Calculated properties

Cd₃MgSeTe₃ (No. 25) by DFT-PBEsol → bulk modulus B0 42 GPa
Y3PdMg2 (P4/mmm) by DFT-HSE06 → bulk modulus B0 53 GPa
Na₄InI₅ (No. 71) by PET-MAD-S 1.6 (machine-learned potential) → bulk modulus B0 17 GPa
W₄SeS₃Te₄ (No. 6) by rVV10 → bulk modulus B0 48 GPa
CH₂P₄ (No. 1) by rVV10 → bulk modulus B0 10 GPa
Zr₄CN₃ (No. 47) by DFT-PBEsol → bulk modulus B0 261 GPa
TiMnNiAl (No. 216) by PET-OMat-S (machine-learned potential) → bulk modulus B0 180 GPa
B₂NP (No. 115) by PET-OMat-S (machine-learned potential) → bulk modulus B0 220 GPa
La2RhC (Immm) by MACE-MPA-0 (machine-learned potential) → bulk modulus B0 58 GPa
BaSrGa₄ (No. 216) by DFT-HSE06 → bulk modulus B0 42 GPa
IrCu₂Ga (No. 123) by MACE-MPA-0 (machine-learned potential) → bulk modulus B0 184 GPa
Ba₂MgAs₂ (No. 36) by DFT-PBEsol → bulk modulus B0 38 GPa